RbCo5S8 (C2/m) by r²SCAN+SOC -> valence-band spin splitting 0.00 meV, VB spin-splitting coefficient α 0.00 eV Å, SOC-induced conduction-band spin splitting 0.00 meV, conduction-band spin-splitting constant α 0.00 eV Å
Lu3Ga5O12 garnet by r²SCAN+SOC -> valence-band spin splitting 0.00 meV, VB spin-splitting coefficient α 0.00 eV Å, SOC-induced conduction-band spin splitting 0.00 meV, conduction-band spin-splitting constant α 0.00 eV Å
Na3YI6 (C2) by r²SCAN+SOC -> valence-band spin splitting 0.00 meV, SOC-induced conduction-band spin splitting 0.00 meV
BiCuW2O8 (P-1) by r²SCAN+SOC -> valence-band spin splitting 0.00 meV, VB spin-splitting coefficient α 0.00 eV Å, SOC-induced conduction-band spin splitting 0.00 meV, conduction-band spin-splitting constant α 0.00 eV Å
Rb2SbCl3F2 (P-1) by r²SCAN+SOC -> valence-band spin splitting 0.00 meV, VB spin-splitting coefficient α 0.00 eV Å, SOC-induced conduction-band spin splitting 0.00 meV, conduction-band spin-splitting constant α 0.00 eV Å
AlRhCl6 (C2) by r²SCAN+SOC -> valence-band spin splitting 5 meV, VB spin-splitting coefficient α 0.08 eV Å, SOC-induced conduction-band spin splitting 4 meV
(CH6N3)(BF4) (R3m) by r²SCAN+SOC -> valence-band spin splitting 0.00 meV, SOC-induced conduction-band spin splitting 0.00 meV
C19H11Br2NO (P-1) by r²SCAN+SOC -> valence-band spin splitting 0.00 meV, VB spin-splitting coefficient α 0.00 eV Å, SOC-induced conduction-band spin splitting 0.00 meV, conduction-band spin-splitting constant α 0.00 eV Å